Simulation summary

r2SCAN+rVV10 with HSE06 band edges predicts that Fd-3m YIr2(110) on Pnma GeS(001) (remark: this method failed a lab check: a barrier's change between two metals on one substrate) has an electron injection barrier of 0.97 eV and a hole injection barrier of 0.72 eV.

r2SCAN+rVV10 with HSE06 band edges predicts that NiTe2(0001) on BaMg2P2(0001) (remark: this method failed a lab check: a barrier's change between two metals on one substrate) has an electron injection barrier of 1.08 eV and a hole injection barrier of 0.67 eV.

r2SCAN with HSE06 band edges predicts that the SiGe(001)–VCoSi interface (remark: this method failed its lab check) has an electron injection barrier of 0.71 eV and a hole injection barrier of 0.33 eV.

r2SCAN with HSE06 band edges predicts that the AlSb(001)–ScSi interface (remark: this method failed a lab check: a barrier's change between two contacts on one III–V crystal; this method failed a lab check: a barrier's change between two nitrides or other such compounds on Si or Ge) has an electron injection barrier of 0.73 eV and a hole injection barrier of 0.84 eV.